| crystal | space group | system | theory | remark | result |
|---|---|---|---|---|---|
| diamond cubic Si | Fd3̄m | oxygen interstitial defect complexed with a nitrogen interstitial defect, charge 0, spin 1/2, about Cs symmetry, nucleus: Si with 1 N at 1.75 Å and 3 Si at 2.32 to 2.42 Å, 2.72 Å from the atom with the most spin | DD-PBE0 on HSE06 geometries | this charge is never the stable one | Voronoi atomic spin population ρ 0.028 electrons |
| wurtzite Al₀.₆₇Sc₀.₃₃N doped with 12.5% Y on the cation sites | - | stress-free, Al₂₆Sc₁₆Y₆N₄₈ SQS supercell, one configuration | LDA | not checked against measurements | lattice parameter a 3.352 Å; unit-cell parameter c 4.902 Å |
| zinc-blende GaAs | F4̄3m | barium incorporated on the gallium sublattice, charge state -1, Ba relaxed off-center | r²SCAN | - | length of each of the 3 shortest Ba–As contacts, counting neighbors of Ba and of its unrelaxed position 3.01 Å; Ba–As distance (4th nearest As among the neighbors of Ba and of its original site) 3.03 Å |
| fluorinated rutile SnO₂(110) (9.3 F/nm²) | - | reaction Sn* + F* + HCl(g) → SnCl* + HF(g) at a top Sn atom (originally bonded to 5 O and 1 F), 1.29 nm² supercell | rev-vdW-DF2//r2SCAN+rVV10 | not checked against measurements; sensitive to the slab's thickness | ligand-uptake reaction energy -0.25 eV |
| gas-phase dissociative electron attachment e⁻ + InMe3(OH2) → InMe3⁻ + H2O | - | - | PBE0-D3(BJ)//ωB97X-D3(BJ) | not checked against measurements | 0 K thermochemical threshold energy 0.12 eV |
| Co(CH₃C(O)CHC(CH₂)O)(ads) on Co(0001) | - | - | r2SCAN+rVV10//rev-vdW-DF2 | the same calculation in rev-vdW-DF2 missed its lab check | formation energy (reference phases: Co(s), CH₄(g), H₂O(g), H₂(g)) 5.52 eV |
| AlCl₃ on α-cristobalite SiO₂ (101) with 4.9 OCH₃ per square nanometre | - | intact molecule, surface coverage 0.61 nm^-2 | HSE06-D3//r2SCAN+rVV10 | not checked against measurements; counts from the monomer, though the vapour can be largely dimers; at best metastable, as a reacted form is lower in r2SCAN+rVV10 | adsorption energy E_ads (negative = exothermic) -1.63 eV |
| free pair of neutral titanium and tellurium atoms | - | pair energy minus the sum of the isolated-atom energies, lowest state found | scalar-relativistic r2SCAN | not checked against measurements | interatomic potential at 0.25 Å 11593.6 eV; interatomic potential at 0.3 Å 7467.8 eV; interatomic potential at 0.35 Å 5039.5 eV; interatomic potential at 0.4 Å 3537.7 eV; interatomic potential at 0.45 Å 2571.4 eV; interatomic potential at 0.5 Å 1911.6 eV |
| the aqueous cleavage of the Si-N bond of Si(OH)-NH at a corner of the cage Si4(NH)6, whose other corners bear H (a cluster model of silicon nitride) by H3PO4 | - | 3 further explicit waters, etchant at 1 mol/L, associative path | LC-ωPBE-D3(BJ)/SMD//B3LYP-D4 | this method missed its lab check; the change with temperature is unreliable; ωB97M-V's Si-N barriers are far below those from measured etch rates | log₁₀(k_TST/s⁻¹) per bond (80 °C, [etchant] = 1 M) 10.2; log₁₀(k_TST/s⁻¹) per bond (160 °C, [etchant] = 1 M) 10.3 |
| polar Pca2₁ phase of ZrO₂ with 3.12 cat.% Y and 3.12 cat.% V | - | stress-free, Zr₃₀YVO₆₄ SQS supercell, one configuration | HSE | not checked against measurements | calculated electronic band gap (counting any defect levels) 3.5 eV |
| 180° polarization domain wall on the (010) plane of orthorhombic HfO₂ (space group No. 29, Pca2_1) | - | with the tetragonal pattern reversed and the polar layers in register, which is locally Pbca, strained across the polar axis by 0% along a and -3% along b | HSE06 on r2SCAN+rVV10 geometries | not checked against measurements | calculated electronic band gap (of a single domain, on the supercell's k-mesh) 6.1 eV; calculated electronic band gap (with the walls, on the supercell's k-mesh) 6.0 eV; ΔE_VBM relative to a single domain -0.02 eV; CBM relative to the single-domain CBM -0.06 eV |
| gas-phase dissociative electron attachment e⁻ + ZnCl(NEtMe) → Zn(NEtMe) + Cl⁻ | - | - | CCSD(T)//ωB97X-D3(BJ) | not checked against measurements | 0 K thermochemical threshold energy 1.17 eV |
| a-In-Ga-O (In:Ga = 1:1) containing an H_i defect | - | 180-atom model no. 7 | DD-PBE0 | a learned potential made the glass; the activation energy is too high, to judge by measurements | effective long-range hopping barrier with the deepest site as energy zero, charge +1 1.75 eV |
| bare Mo(110) | - | C atom (bonded to 3 H and Si; one of 2 alike) of intact adsorbed SiMe2(NMe2)2, coverage 0.89 per nm² | RPBE ΔSCF on r2SCAN+rVV10 geometries | not checked against measurements; at best metastable, as a reacted form is lower; the hole is probably overscreened in this small cell | C 1s core-level shift relative to C bonded to 3 H and Si in gas-phase SiMe2(NMe2)2 after adding the work function of the adsorbate-free surface -0.41 eV |
| reaction of IrCl(CO)₃ with HCOOH to form Ir(HCOO)(CO)₃ and HCl in the gas phase | - | - | CCSD(T)//ωB97X-D3(BJ) | the same calculation in ωB97M-V missed its lab check on transition metals' reaction enthalpies | molar reaction enthalpy ΔrH at T = 298 K 40.7 kJ mol⁻¹ |
| amorphous indium gallium oxide with an atomic In:Ga ratio of 2:1 | - | O atom (neighbours Ga at 1.86 Å (which has 4 O), In at 2.14 Å (5 O), In at 2.24 Å (7 O), In at 2.26 Å (4 O); 2.97 Å from the defect) at an O vacancy (charge +1; the missing O was bonded to 2 In and 1 Ga; nearest metals In at 1.8 Å, In at 2.1 Å, Ga at 2.6 Å, Ga at 3.2 Å and Ga at 3.4 Å) | HSE06 on r2SCAN geometries | a learned potential made the glass; this form is never the stable one in HSE06 | s-projected atomic spin population (PAW sphere) 0.005 electrons; np↑ − np↓ within the atomic PAW sphere 0.036 electrons |
| inward diffusion of H at the Si-terminated MnP-type RhSi(011) surface | - | axes b < a < c, 1.3 H atoms/nm², from its most stable site on the surface to that up to 2.15 Å deep, no tunneling | rev-vdW-DF2 + harmonic transition-state theory | not checked against measurements | log₁₀(k/s⁻¹) at 200 °C 1.3; log₁₀(k/s⁻¹) at 300 °C 3.4; log₁₀(k/s⁻¹) at 400 °C 4.9 |
| amorphous Al₂O₃ with 7.2×10¹⁴ OH/cm² | - | (dimethylamino)dimethyl(3,3,3-trifluoropropyl)silane adsorbed, surface cell area 1.11 nm² | optB88-vdW//r2SCAN+rVV10 | not checked against measurements; one patch of a glass that a learned potential made; the slab has a lower form | adsorption energy for molecular (undissociated) adsorption, negative if favorable -1.58 eV |
| amorphous InGaZnO₄ generated with a cooling rate of 3 K/ps | - | In atom (neighbours O at 2.04, 2.09, 2.12, 2.17 and 2.22 Å; H at 2.45 Å; nearest metal Zn at 2.91 Å; 2.45 Å from the defect) at interstitial H (charge 0; as H on metal; nearest metals Zn at 1.7 Å, In at 2.4 Å, Ga at 2.5 Å, Ga at 2.6 Å and In at 3.0 Å) | r²SCAN | a learned potential made the glass; this form is never the stable one in HSE06 | s-projected atomic spin population (PAW sphere) -0.004 electrons; np↑ − np↓ within the atomic PAW sphere -0.005 electrons; d spin density integrated over the atom's PAW sphere 0.001 electrons |
| reaction Ir(MeCp)(chd)* + O* → Ir(chd)* + cyclo[C(CH3)(O)CHCHCHCH]* on Ir(211) | - | chd: 1,3-cyclohexadiene | harmonic transition-state theory on r2SCAN+rVV10//rev-vdW-DF2 | the same calculation in rev-vdW-DF2 missed its lab check on barriers; the saddle is only one stage's, and another may be higher; a much lower path may exist; DFT didn't follow the whole path | log10 k_fwd (s⁻¹ per site, unit coverages) at 200 °C -31.9; log10 k_fwd (s⁻¹ per site, unit coverages) at 300 °C -23.9; log10 k_fwd (s⁻¹ per site, unit coverages) at 400 °C -18.3; log10(k_rev/s⁻¹) at 300 °C, per site at unit coverages -27.7 |
| electron-impact ion-pair formation from gas-phase SnHI₂ giving rearranged SnI₂⁺ and H⁻ | - | - | ωB97M-V//ωB97X-D3(BJ) | not checked against measurements | 0 K thermochemical threshold energy 9.23 eV |
| bare anatase TiO2(101) | - | surface Ti atom (bonded to 5 O, and to O of the adsorbate; 0.7 Å below the adsorbate-free surface's top heavy atom) beside intact adsorbed HCOOH, coverage 0.86 per nm² | PBEsol ΔSCF on r2SCAN+rVV10 geometries | its calibration, in a metal, may not carry over; less sure for a transition metal in a compound | Ti 2p3/2 core ionization energy (relative to the vacuum level of the surface with no adsorbate, calibrated using one experimental peak) 463.11 eV |
| am-Ga₂O₃ | - | Ga atom (neighbours O at 1.81, 1.84, 1.85 and 1.87 Å; nearest metal Ga at 2.76 Å; 4.87 Å from the defect) at an O vacancy (charge +1; the missing O was bonded to 2 Ga; nearest metals Ga at 1.9 Å, Ga at 2.9 Å, Ga at 3.1 Å, Ga at 3.4 Å and Ga at 3.5 Å) | HSE06 on r2SCAN geometries | not checked against measurements; a learned potential made the glass; this method's Ga and In couplings were 30 to 70% too small in two measured radicals; the isotropic part lacks core polarization; this form is never the stable one in HSE06 | ⁶⁹Ga Fermi-contact hyperfine constant 21.3 MHz; ⁶⁹Ga principal hyperfine coupling (smallest in magnitude) 19.8 MHz; intermediate-magnitude ⁶⁹Ga A-tensor principal component 20.5 MHz; largest-magnitude principal value of the ⁶⁹Ga hyperfine tensor 23.6 MHz |
| W (110), bare | - | reaction SiH(NMe2)3 → SiH(NMe2)2* + NMe2* (SiH(NMe2)3 = tris(dimethylamino)silane) at a full inhibitor layer of (dimethylamino)trimethylsilane (bound by SiMe3(NMe2) → SiC5H14N* + ½ H2; 2.0 per nm²), surface cell area 1.48 nm² | r2SCAN+rVV10 | an unconfirmed saddle; other bonds change too; the inhibitors move aside, over an unknown barrier | Bader charge of the reacting Si atom at the transition state 1.49 e; Bader charge of the reacting N atom at the transition state -1.21 e |